DFT-LDA run on VCoSi, (110) slab, thickness ≈ 12 Å, indices referred to the ordered cell, Ti substituted for the outermost Si finished: net magnetization = 0.00 μ_B/atom
DFT-LDA run on CuAu-type NiPt(110) slab, film thickness 3.8 Å finished: net magnetization = 0.48 μ_B/atom
GGA-PBEsol run on LiMgPdSn-type VFeCoAl(110) slab, film thickness 6.0 Å finished: net magnetization = 0.05 μ_B/atom
DFT-LDA run on CoPd(11-20) slab in R-3m, #166, film thickness 9.2 Å finished: net magnetization = 1.06 μ_B/atom
r²SCAN run on ε-FeSi in P213, (001) surface, 11.1 Å film finished: net magnetization = 0.64 μ_B/atom
GGA-PBE run on CrPS4, nanosheet finished: net magnetization = 0.50 μ_B/atom
DFT-LDA run on MnBi2Se2Te2 in R-3m, #166 finished: net magnetization = 0.71 μ_B/atom
rSCAN run on CsNiCl3 in P63/mmc finished: net magnetization = 0.40 μ_B/atom